Calculated properties

Formula & Symmetry & Case & Theory & Remark & Result \\
\hline
B2 HfCo & Pm-3m & - & PW91 & - & DOS within ~0.2 eV of E$_F$ 0.889 states/eV per atom; Fermi velocity averaged over the Fermi surface 3.715 10⁵ m/s; maximum site-projected spin moment 0.870 μ_B \\
C$_2$CrTi(11$\bar{2}$0) slab & R$\bar{3}$m & 7.3 Å thin film & DFT-r2SCAN & doubtful & DOS within ~0.2 eV of E$_F$ 0.535 states/eV per atom \\
Ta$_3$Ti & Fm$\bar{3}$m & - & DFT-PBE & - & DOS within ~0.2 eV of E$_F$ 1.750 states/eV per atom; Fermi velocity averaged over the Fermi surface 4.170 10⁵ m/s \\
L12 TaIr3 & Pm-3m & - & DFT-PBE & - & DOS within ~0.2 eV of E$_F$ 0.372 states/eV per atom; Fermi velocity averaged over the Fermi surface 5.932 10⁵ m/s \\
Si$_6$Ta$_2$W & - & (001) film, ~13 Å thick ({0001} of the parent hexagonal lattice) & DFT-PBE & - & DOS within ~0.2 eV of E$_F$ 0.580 states/eV per atom \\
CaGeSi & R3m & - & optB86b-vdW & - & DOS within ~0.2 eV of E$_F$ 0.189 states/eV per atom; Fermi velocity averaged over the Fermi surface 4.309 10⁵ m/s \\
CoFe(100) slab & Cmmm & 5.6 Å thin film & DFT-PBE & - & DOS within ~0.2 eV of E$_F$ 1.078 states/eV per atom; DOS spin polarization near E$_F$ -66.41 %; maximum site-projected spin moment 3.059 μ_B \\
Cu$_2$F$_5$Li(001) slab & Cmcm & 14.6 Å thin film & DFT-PBEsol & - & DOS within ~0.2 eV of E$_F$ 0.316 states/eV per atom; DOS spin polarization near E$_F$ -94.13 %; maximum site-projected spin moment 0.730 μ_B \\
rutile-type iridium oxide & - & - & DFT (LDA) & - & DOS within ~0.2 eV of E$_F$ 0.448 states/eV per atom \\
Nb$_2$O$_6$PbSr(100) slab & I$\bar{4}$2m & 8.6 Å thin film & DFT-PBE & - & DOS within ~0.2 eV of E$_F$ 0.302 states/eV per atom \\
Cd & Fm-3m & (111) surface, 22.7 Å film & PW91 & doubtful: the k-mesh, or the interpolation on it, may be too coarse & DOS within ~0.2 eV of E$_F$ 0.304 states/eV per atom \\
MoOSe(001) slab & P2$_1$3 & 5.6 Å thin film & DFT-PBE & doubtful: the cells may differ in a second way, such as a distortion that only some of them made, so their differences needn't come from the stated change & DOS within ~0.2 eV of E$_F$ 0.510 states/eV per atom \\